{"formula": "NiCr3(SO4)6", "sg": "R3", "xc": "r²SCAN+U", "electron occupation of the 2p subshell per oxygen atom": 4.9, "normalized first moment of the occupied O 2p projected density of states about the VBM [eV]": -3.49}
{"formula": "Sn2ZnBaSe6", "sg": "C2/c", "xc": "r²SCAN+rVV10", "electron occupation of the 5p subshell per tin atom": 2.0, "electron occupation of the 4p subshell per selenium atom": 4.7, "normalized first moment of the occupied Se 4p projected density of states about the VBM [eV]": -2.18}
{"formula": "PtGeF6", "sg": "C2/m", "xc": "r²SCAN+rVV10", "electron occupation of the 2p subshell per fluorine atom": 5.5, "normalized first moment of the occupied F 2p projected density of states about the VBM [eV]": -4.99}
{"formula": "Sc4CO2N", "sg": "I4/mmm", "xc": "r2SCAN meta-GGA", "electron occupation of the 3d subshell per scandium atom": 1.6, "occupied Sc 3d band center relative to the Fermi level [eV]": -4.00, "electron occupation of the 2p subshell per carbon atom": 3.5, "occupied C 2p band center relative to the Fermi level [eV]": -2.63, "electron occupation of the 2p subshell per oxygen atom": 5.0, "occupied O 2p band center relative to the Fermi level [eV]": -6.60}